Simulation summary

r2SCAN run on LaNiZn11 (space group C2/m) finished: G-modulus = 45 GPa, Young's modulus = 117 GPa
HSE06 run on Sr2BeO3 (space group Cmce) finished: calculated smallest direct band-gap energy Eg,dir = 5.64 eV, calculated Eg^SOC = 5.51 eV
r2SCAN+rVV10 run on La2PdGa3 (space group Pmc21) finished: volume per atom = 22.1 Å³/atom
LDA run on Mg3WN4 (space group Pmn21) finished: R(58.4 nm) from TDDFT = 4.47 %, R(30.4 nm) from TDDFT = 0.15 %, absorption length at 58.4 nm (TDDFT) = 16.0 nm, absorption length at 30.4 nm (TDDFT) = 42.5 nm
r2SCAN run on wurtzite-stannite Cu2MgSiS4 finished: r2SCAN phonon thermal conductivity in the a direction at 300 K from Boltzmann transport theory = 5.34 W/(m·K), lattice thermal conductivity along the b axis at 300 K (BTE, r2SCAN) = 4.09 W/(m·K), κL along c at 300 K (r2SCAN-BTE) = 4.94 W/(m·K), r2SCAN BTE mean free path Λ50 at 50% thermal conductivity accumulation at 300 K = 133.3 nm, mean κ_lat at 300 K with no phonon–isotope scattering (r2SCAN phonon BTE) = 4.82 W/(m·K), τ_4ph⁻¹/τ_tot⁻¹ for heat-carrying modes (r2SCAN-BTE, T = 300 K) = 11.7 %
r2SCAN+rVV10 run on BiAsTeSe2 (space group R3m) finished: incompressibility = 35 GPa
r2SCAN run on YTa2Ga4 (space group I4/mmm) finished: incompressibility = 134 GPa
r2SCAN run on (031)-oriented ZrNiIr surface (space group Imma), no spin finished: E_surf = 2.29 J m-2